| compound | symmetry | system | functional | result |
|---|---|---|---|---|
| Nb$_5$WGa$_2$ | #115 | - | PBEsol | DOS near E$_F$ (about ±0.4 eV) 1.131 states/eV per atom; ΔH$_{mix}$ relative to W$_3$Ga (Pm$\bar{3}$n) and Nb$_3$Ga (Pm$\bar{3}$n) 3.771 meV per atom |
| Hf3Zr2MnGaSb2 | Amm2 | - | vdW-DF2 | DOS near E$_F$ (about ±0.4 eV) 0.672 states/eV per atom; electron spin polarization in an energy window around E$_F$ 9.89 %; largest local magnetic moment (spin contribution) 3.539 μB |
| YNiAu | #14 | - | PBEsol | DOS near E$_F$ (about ±0.4 eV) 0.656 states/eV per atom |
| Fe$_6$Co$_2$PtNi | #99 | - | optB86b-vdW | DOS near E$_F$ (about ±0.4 eV) 0.934 states/eV per atom; electron spin polarization in an energy window around E$_F$ -46.65 %; largest local magnetic moment (spin contribution) 2.843 μB |
| WAl$_5$ | #182 | - | HSE06 | DOS near E$_F$ (about ±0.4 eV) 0.137 states/eV per atom |
| SrCa$_2$Pt$_9$ | #12 | - | optB88-vdW | DOS near E$_F$ (about ±0.4 eV) 0.580 states/eV per atom |
| NbMoSn$_4$ | #140 | Sb-on-Sn substitution (Sb$_{\mathrm{Sn}}$), 1 in 16 | optB88-vdW | DOS near E$_F$ (about ±0.4 eV) 0.598 states/eV per atom |
| CoPt$_5$ | #189 | - | PBEsol | DOS near E$_F$ (about ±0.4 eV) 1.425 states/eV per atom; electron spin polarization in an energy window around E$_F$ -32.33 %; largest local magnetic moment (spin contribution) 2.131 μB |